{"compound": "Ba2Sb", "space_group": "I4/mmm, tetragonal", "system": "-1.5% uniaxial strain along [110], other dimensions held", "method": "LAK", "remark": "doubtful", "electronic DOS in a window of about ±0.2 eV centered on the Fermi energy [states/eV per atom]": 0.417}